First-principles data

| formula | symmetry | system | method | calculated VBM–CBM gap [eV] |
|---|---|---|---|---|
| Cl6 O1 S1 Ti1 | P-1 | at 1 GPa | HSEsol | 3.51 |